Simulation summary

Crystal & Space group & Theory & Remark & Formation energy [eV/atom] \\
\hline
tetragonal SrMnPbBi & I4/mmm & PBEsol & not the ground state & -0.1 \\